How well do first-principles methods describe SmI3 (R-3)?

Density. Calculations give 4.99 g/cm³ with r2SCAN+rVV10. In the lab it is 5.1 g/cm³.

Formation energy. Calculations give -1.619 eV/atom with r2SCAN+rVV10. In the lab it is -153.4 kcal/mol, or -1.663 eV/atom (formation enthalpy, 298 K).